Calculated properties

Crystal  Symmetry  System  Theory  Remark  Result
the gas-phase dissociation TiCl4(PH3) → TiCl3(PH3) + Cl  -  -  CCSD(T)//ωB97X-D3(BJ)  not checked against measurements; some of this molecule's thresholds have a large triples correction  bond strength (BDE, 0 K) 3.41 eV
Si3H8(a) → SiH3SiH2(a) + SiH3(a) on Si-terminated TaSi2(10-12) with 7.9 adsorbed CH3O per nm²  -  1.53 nm² cell  RPBE//rev-vdW-DF2  the layer has a lower arrangement that the search missed; the surface itself rearranges; counts from the reactant's rearranged layer; the top may be too high, as its layer is in a higher form than the reactant's; the search may have missed a lower arrangement of the layer; may include a further rebuilding of the surface; getting through the layer probably has a higher barrier; only an estimate, as no saddle converged  transition-state level on the energy profile, with the gas-phase reactant as zero 3.09 eV
ZnMgO2  Pmc21, orthorhombic  oxygen-site carbon, an ordered alloy, on the 2a site with 2 Mg + 2 Zn neighbours at a mean 1.98 Å  HSE06  the host's gap may be too narrow  (+2/0) transition level above the valence band 2.25 eV; (+2/0) transition level below the conduction band 1.62 eV; (0/-1) acceptor level above the valence band 3.21 eV; (0/-1) acceptor level below the conduction band 0.65 eV
gaseous Mo(iPrCp)H  -  name: hydrido(isopropylcyclopentadienyl)molybdenum  binary-encounter-Bethe (BEB) theory on G0W0 levels//ωB97X-D3(BJ)  not checked against measurements; a ground state's spin is unsure  total cross section for ionization by electron impact at 8 eV 0.602 Å²; total cross section for ionization by electron impact at 10 eV 1.83 Å²; total cross section for ionization by electron impact at 12 eV 3.60 Å²; total cross section for ionization by electron impact at 15 eV 6.91 Å²; total cross section for ionization by electron impact at 20 eV 12.9 Å²; total cross section for ionization by electron impact at 30 eV 21.2 Å²